Computed values

In2SnSe in I-42d, no. 122, (111) surface plane by r2SCAN+rVV10 => surface energy per unit area 0.58 J m-2
Na2BiSbO6 in Pnn2, (110) surface by r2SCAN (remark: may be polar) => surface energy per unit area 0.90 J m-2